Y3Co2Zn(110) surface (space group P4/mmm, #123), film thickness 4.7 Å by r²SCAN → N(E) within ~0.2 eV of EF 0.849 states/eV per atom, spin polarisation in the vicinity of the Fermi level -33.56 %, maximum spin magnetic moment on a single atom 1.314 μB